Simulation summary

Crystal; Symmetry; System; Method; Remark; Theoretical band gap E_g [eV]; measured
Co2Ga2Ge; P-3m1; -1% biaxial strain in the (0001) plane; PBEsol+DMFT; -; 0.00; -
tetragonal ScPt5Sb; P4/mmm; +3.6% uniaxial strain along [100]; HSE06; -; 0.00; -
orthorhombic Y2MoO6; Aea2; on the lattice of Bi2MoO6; HSE06; -; 4.13; -
C15H10Se2; P-1; -; r2SCAN; -; 1.14; -
rhombohedral Hg4SeS; R-3m; on the lattice of In4SeS; HSE06; -; 0.00; -
rhombohedral WZnO2; R-3m; -; r2SCAN; -; 0.00; -
V6NiP; P3; -; HSE06; -; 0.00; -
tetragonal AcInOSe2; P4/nmm; on the lattice of AcInOS2; PBEsol; -; 0.27; -
LuTaO4; I41/amd; -; DD-PBE0; -; 6.67; -
monoclinic Cs2Ca2H2Cl3F; C2/m; -; r2SCAN+SOC; -; 4.09; -
cubic LiNi3C; Pm-3m; -; PBEsol+DMFT; -; 0.00; -
trigonal Mg4S2SeTe; P3m1; -1% biaxial strain in the (0001) plane; HSE06@PBE; -; 2.15; -
trigonal Mo3Co4Sn2; P-3m1; +1.12% shear strain between [1-100] and [0001]; SCAN+rVV10; -; 0.00; -
monoclinic AgCu3; C2/m; -; v2-sregTM; -; 0.00; -
trigonal Eu2H3Cl; P-3m1; -; HISS; -; 1.81; -
monoclinic In3GaP3Sb; Cm; +3% uniaxial strain along [010]; TM; doubtful: the gap is so narrow that the bands may be crossed or inverted; 0.05; -
hexagonal Ni2Co3In3; P-62m; -; r2SCAN; -; 0.00; -
monoclinic Cd3Zn2Te4Se; Cm; at 3 GPa; HSE06; -; 1.71; -
orthorhombic Y2ScGaN4; Pmmm; -; vdW-DF-C09; -; 0.39; -
tetragonal Ru3Pt2NiAl2; P4/mmm; +3.6% shear strain between [001] and [110]; LAK; -; 0.00; -
trigonal V2TiS4Se2; P3m1; -; LDA; -; 0.00; -
monoclinic Cd6SnS3Se4; Cm; -1% biaxial strain in the (001) plane; r2SCAN; -; 0.00; -
orthorhombic W2NiPt; Pmm2; at 2 GPa; HSE03+SOC; -; 0.00; -
monoclinic PbMg2ZnSe4; Pm; -; r2SCAN50; -; 3.67; -
hexagonal GeSb4Te7; -; -; B1WC; -; 0.78; GeSb4Te7 (amorphous): optical gap 0.5 eV (film, optical transmission)
monoclinic Sn5S6; C2/m; -; HSE06; -; 0.00; -
triclinic P8Se11O; P1; -; HSE06+D3(BJ); -; 2.63; -
trigonal V2CrS4Se2; P3m1; +2.25% biaxial strain in the (0001) plane; HSE06; -; 0.00; -
monoclinic C2H8N6NiS2; P21/c; at 4 GPa; rVV10; -; 1.41; -
cubic Ni2GeO4; Fd-3m; +3% uniaxial strain along [110], other dimensions held; HSE06; -; 3.71; -
PbGe2SSe2; Imm2; at 2 GPa; LDA; doubtful: the k-points may have missed a band edge, or a crossing of bands; 0.41; -
tetragonal Au5Mn2Sb; I4/mmm; -; HSE06; -; 0.00; -